DFT results

compound  space group  theory  result
Ge2C3  Imma  DFT (r2SCAN)  mass per unit volume 5.055 g/cc; ⟨d<sub>NN</sub>⟩ 1.778 angstrom; a-axis length 2.781 angstrom; lattice constant b 2.957 angstrom; length of lattice vector c 28.96 angstrom; mean distance d<sub>avg</sub> of the 4 nearest atoms from the C site 1.806 angstrom
GaB3N2P2  Imm2  PBEsol+D3(BJ)  calculated E<sub>gap</sub> 0.97 eV